DFT results

- CoGaSn2Sb3 (No. 31): r2SCAN+rVV10 net magnetic moment μ 0.00 μB/atom
- ordered Mg0.5Zn0.5Sb (No. 129): r2SCAN+rVV10 E_form -0.05 eV atom⁻¹
- MnSi2 (No. 139): DFT (r2SCAN) crystallographic density D_x 5.29 g/cc, cohesive energy (E_coh) 4.39 eV atom⁻¹, DOS(E_F) 0.174 per eV per atom [experiment: MnSi2 (phase not stated): density = 5.24 g/cm³ (286 K)]
- SnNbO3F (No. 14): hybrid DFT (HSE06) E_form -2.39 eV atom⁻¹
- Ho8Ir24B5 (No. 221): DFT (r2SCAN) (remark: 4f moments left out) net magnetic moment μ 0.00 μB/atom
- YV5Co3 (No. 47): DFT (r2SCAN) E_form -0.11 eV atom⁻¹
- V3In2Sn5 (No. 191): DFT (r2SCAN) E_form 0.10 eV atom⁻¹
- BiMnF6 (P-1): r2SCAN+U+rVV10 calculated energy band gap 2.03 eV
- Ag2TaNbTe5 (No. 36): r2SCAN+rVV10 E_form -0.24 eV atom⁻¹
- HfMo4C5 (No. 166): DFT (r2SCAN) volume 10.7 Å^3/atom
- CoTiO4 (No. 109): a test of r2SCAN+U's magnetic order (no splitting calculated) (remark: not an altermagnet) HSE06-calculated average altermagnetic (AM) splitting of opposite-spin bands 0.000 eV
- YRhOsS5 (No. 12): r2SCAN+rVV10 calculated energy band gap 0.25 eV
- La4YTi4N10 (I4/mmm): the RPA on formation and cohesion (on r2SCAN's orbitals) (remark: from hcp Ti) RPA formation energy -1.52 eV atom⁻¹
- Rb2ThIrO6 (No. 186): DFT (r2SCAN) volume 17.4 Å^3/atom
- La2NiRuO6 (P21/c): hybrid DFT (HSE06) calculated minimum direct band gap 1.82 eV
- Cu5Se3 (No. 14): r2SCAN+rVV10 crystallographic density D_x 6.86 g/cc, formation energy with respect to competing phases 44 meV per atom, cohesive energy (E_coh) 3.72 eV atom⁻¹, DOS(E_F) 0.53 per eV per atom
- LaMnHfO5 (No. 1): r2SCAN+U crystallographic density D_x 7.11 g/cc, formation energy with respect to competing phases 66 meV per atom
- Ti2CoNi (Pm-3m), (221) surface: DFT (r2SCAN) surface energy 2.26 J/m²
- Mo3TcC2 (P21): DFT (r2SCAN) incompressibility 312 GPa
- Ta2SbO7 (C2/c): r2SCAN+rVV10 net magnetic moment μ 0.00 μB/atom
- ordered Cs2Te0.5S0.5 (No. 123): diffusion Monte Carlo on cohesion (with LDA's fixed nodes, against r2SCAN) diffusion Monte Carlo correction to the cohesive energy 0.10 eV atom⁻¹
- Ba3Zn3N4 (No. 59): DFT (r2SCAN) crystallographic density D_x 5.51 g/cc, formation energy with respect to competing phases 78 meV per atom, cohesive energy (E_coh) 3.43 eV atom⁻¹, DOS(E_F) 0.21 per eV per atom
- Cs2TlInO4 (I-4): DFT (r2SCAN) E_form -1.37 eV atom⁻¹
- Y2Si5 (No. 12): DFT (r2SCAN) volume 21.0 Å^3/atom
- Sc2HfO5 (No. 15), no spin: DFT (r2SCAN) volume 11.9 Å^3/atom
- ZnMn3Te4 (No. 129): r2SCAN+rVV10 calculated energy band gap 0.81 eV
- HfZn3 (No. 225), (331) facet: DFT (r2SCAN) surface energy 1.15 J/m²
- RbCeHgO3 (No. 59): DFT (r2SCAN) calculated energy band gap 0.00 eV
- Cu2ZnMn(AsO4)2 (No. 12): hybrid DFT (HSE06) E_form -1.25 eV atom⁻¹
- HfNiGe (No. 62): DFT (r2SCAN) incompressibility 172 GPa
- Rb2La6SnGeTe6 (Fm-3m): r2SCAN+rVV10 crystallographic density D_x 5.73 g/cc, cohesive energy (E_coh) 4.60 eV atom⁻¹, DOS(E_F) 0.054 per eV per atom
- Ti2Au5As2 (No. 2): r2SCAN+rVV10 volume 17.5 Å^3/atom